Calculated properties

## MgPd2Al2 (space group P-3m1), (11-20) surface
r2SCAN results
surface formation energy: 1.22 J/m2

## BaSrP2Se6 (space group P2_1), gap: HSE06, wavelength: 589, thickness: 500
an independent-particle absorption spectrum (r²SCAN+rVV10, shifted to HSE06's gap) results
calculated optical absorption edge minus bandgap: 0.15 eV
spread in the absorption edge across light polarizations: 0.15 eV
α(589 nm): 0.00 per μm
theoretical maximum solar cell efficiency for a film 500 nm thick: 2.2 %
optical constant n at 589 nm: 2.59
refractive-index anisotropy at 589 nm: 0.120

## LiVN2 (space group P4_12_12)
HSE06 results
calculated minimum direct band gap: 1.84 eV

## NaMnP (space group Pnma)
r²SCAN+rVV10 results
ρ_calc: 3.42 g cm⁻³
decomposition energy (negative if stable): 77 meV atom⁻¹
atomisation energy per atom: 3.34 eV per atom
observed: NaMnP (Cu2Sb type, P4/nmm): density = 3.13 g/cm³ (measured density)

## Sr2NiPoO6 (space group C2/m)
r²SCAN+U results
ρ_calc: 6.78 g cm⁻³
decomposition energy (negative if stable): -9 meV atom⁻¹

## LiMnCrF6 (space group R3)
r2SCAN results
largest local moment: 4.16 μB
saturation magnetic polarisation Js: 0.22 T
energy change from FM to the most stable non-FM ordering: -15.3 meV per magnetic atom
observed: LiMnCrF6 (phase not stated): saturation moment per atom = 0.456 μB (4.2 K)

## ThNTe (space group P4/nmm)
r²SCAN+rVV10 results
volume per atom: 23.5 Å³ per atom

## sodium hexafluorostannate(IV) (Na2SnF6) (space group P4_2/mnm)
r2SCAN results
shear modulus: 17.7 GPa
E: 46 GPa